Computed values

r2SCAN predicts that O vacancy near the amorphous HfO2/amorphous Al2O3 interface (site with 2 Al and 1 Hf neighbors in amorphous Al2O3, 1.0 Å away from interface 2) (remark: one site in one model; shallow levels aren't counted; a lower structure may be missing) has a most stable defect charge state with the Fermi energy at the amorphous HfO2 valence-band edge of 2 e and a q at E_F = E_CBM of amorphous HfO2 of 0.00 e.